{"formula": "cubic nickel monosilicide (NiSi)", "sg": "Fm-3m, #225", "xc": "WC", "remark": "doubtful: it includes the strain energy of another functional's geometry", "relative total energy (Pnma phase taken as zero) [meV atom⁻¹]": 547.5}
{"formula": "tetragonal GeO4Sn", "sg": "I4_1md, #109", "xc": "PET-OMat-S (machine-learned potential)", "direction-averaged lattice contribution to the thermal conductivity at 300 K [W/m·K]": 12.69, "lattice contribution to the thermal conductivity normal to the c axis at 300 K [W/m·K]": 9.264, "c-axis phonon thermal conductivity κ_ph at T = 300 K [W/m·K]": 19.54, "average lattice thermal conductivity of the isotopically pure crystal at 300 K [W/m·K]": 12.97}
{"formula": "rhombohedral magnesium cyanamide (MgCN2)", "sg": "R-3m, #166", "case": "at 12 GPa", "xc": "HSE06@PBE", "calculated bandgap [eV]": 4.88}
{"formula": "monoclinic AgAl2ITe3", "sg": "Cm, #8", "xc": "HSE06", "calculated bandgap [eV]": 2.06}
{"formula": "tetragonal As4In2MgSn", "sg": "I-42m, #121", "case": "+0.5% biaxial strain in the (001) plane", "xc": "evGW0@r²SCAN", "calculated bandgap [eV]": 0.87}
{"formula": "wurtzite lithium chloride", "xc": "PBEsol", "calculated minimum direct band gap [eV]": 5.844, "measured": "LiCl (rock salt, Fm-3m): band gap 9.4 eV (mostly low-temperature values)"}
{"formula": "cubic TiZn4Zr", "sg": "F-43m, #216", "case": "+0.75% biaxial strain in the (001) plane", "xc": "r2SCAN", "electronic density of states near the Fermi level (within about 0.2 eV) [states/eV per atom]": 0.384, "electron spin polarization in an energy window around E_F [%]": 11.37, "largest on-site spin moment [μB]": 1.520, "strain energy [meV atom⁻¹]": 1.244, "mean in-plane stress σ_∥ (positive = tensile) [GPa]": 1.675}
{"formula": "trigonal PtRu", "sg": "P-3m1, #164", "case": "on the lattice of RuNi", "xc": "MS-B86bl", "electronic density of states near the Fermi level (within about 0.2 eV) [states/eV per atom]": 1.055, "mean carrier speed at the Fermi energy [10⁵ m/s]": 4.228}